DFT results

| Compound | Case | Functional | Remark | NQCC C_Q for ¹⁷O [MHz] |
|---|---|---|---|---|
| am-InGaZnO₄ | O atom (bonded to 1 In and 2 Zn at 1.87 to 2.06 Å), quenched, defect-free, sample ID 8 | r²SCAN with semicore states | such values missed their lab check; a learned potential made the glass | 5.09 |